DFT results

- BeCdSeTe in #25, biaxially strained by +1.5% in the (100) plane: r2SCAN+D3(BJ) theoretical smallest direct gap 1.262 eV
- GaAlN2 in Pmmn, +1.5% shear strain between [010] and [001]: DD-RSH-CAM theoretical smallest direct gap 4.238 eV
- VRuP in F-43m, on the lattice of VRuAs: WC (remark: doubtful: the gap is so narrow that the bands may be crossed or inverted) theoretical smallest direct gap 1.165 eV
- MgSe in #160: PBEsol theoretical smallest direct gap 2.523 eV [observed: MgSe (zinc blende, F-43m): band gap 4.05 eV (300 K)]
- Cs₂Ag₃H₅ in #12: HSE06 theoretical smallest direct gap 2.360 eV
- Al₃PAs₂ in #44, biaxially strained by -3% in the (001) plane: HSE06 theoretical smallest direct gap 2.212 eV
- GaAsSiTe in #156, same cell size and shape as GaAsSiSe: r2SCAN+D3(BJ) (remark: doubtful: the gap is so narrow that the bands may be crossed or inverted) theoretical smallest direct gap 1.282 eV
- CsTlI₂ in #160: PBEsol theoretical smallest direct gap 2.783 eV
- Sr₂SeTe in #166: r2SCANh theoretical smallest direct gap 3.298 eV
- CaPb₂I₆ in #12: mBJ theoretical smallest direct gap 3.367 eV
- LN-type ZnTiO₃, uniaxially strained by -3% along [0001]: TPSSh theoretical smallest direct gap 4.010 eV [observed: unstrained ZnTiO3 (R-3): band gap 3.06 eV]
- RbTaF₆ in #225: HSE06 theoretical smallest direct gap 8.810 eV
- SrPb₄Se₅ in #71: B3LYP theoretical smallest direct gap 1.865 eV
- zinc-blende BeS in F-43m, at 1.5 GPa: r2SCAN theoretical smallest direct gap 6.209 eV
- NaIO₃ in #31: HSE06 theoretical smallest direct gap 3.177 eV, median energy of the optical transitions 7.186 eV
- Fr2Ga2Bi2O in C2/m: r2SCAN+D3(BJ) theoretical smallest direct gap 0.465 eV
- LiTaF₆ in #225, same cell size and shape as LiVF₆: r2SCAN+D3(BJ)-ATM theoretical smallest direct gap 6.993 eV
- B₄P₂AsSb in #25, external pressure of 20 GPa: HSE06 theoretical smallest direct gap 1.354 eV
- zinc-blende ZnTe, +2.4% strain along the [110] axis, no transverse cell relaxation: r2SCAN theoretical smallest direct gap 1.613 eV [observed: unstrained ZnTe (zinc blende, F-43m): band gap 2.25 eV]
- H in #194, external pressure of 4 GPa: sX-LDA theoretical smallest direct gap 7.927 eV [observed: H2 (solid, P63/mmc) at ambient pressure: band gap 15.0 eV (solid molecular hydrogen)]
- K2TeO4 in I4/mmm: PBEsol0 theoretical smallest direct gap 4.523 eV
- InNbF₆ in #225: WC theoretical smallest direct gap 3.435 eV
- HfZrN₂O in #107: HSE06 theoretical smallest direct gap 3.201 eV
- Hf2N2S in Immm: MVS theoretical smallest direct gap 2.805 eV